crystal & space group & case & theory & work function [eV] \\
\hline
IrOTi3 & Pnma, No. 62 & (100)-oriented surface & r²SCAN & 2.97 \\
AlVN2 & P63/mmc & (10-10) surface & r²SCAN & 3.33 \\
Al2InNb & I4/mmm, No. 139 & (110)-oriented surface & GGA-PBEsol & 4.10 \\
Cu2Se2Te & C2, No. 5 & (001)-oriented surface & r2SCAN+rVV10 & 5.11 \\
Pd4Bi & R-3m & (20-25) surface & r²SCAN & 4.62 \\
Nb3S4SiZr & I4/mcm, No. 140 & (110)-oriented surface & r²SCAN & 5.27 \\
Co3MnTa2 & R-3m, No. 166 & (11-20)-oriented surface & r²SCAN & 4.37 \\
Mo5PtGe2 & I4/mcm & (110) surface & r²SCAN & 4.55 \\
HoPt & Cmcm, No. 63 & (010)-oriented surface & r²SCAN & 3.09 \\
NaSbSiTi & P4/nmm, No. 129 & (001)-oriented surface & r2SCAN+rVV10 & 2.83 \\
Ni4SnY & F-43m, No. 216 & (100)-oriented surface, NM calculation & r²SCAN & 3.28 \\
Bi3Th5 & P6_3/mcm, No. 193 & (21-30)-oriented surface & r2SCAN+rVV10 & 3.51 \\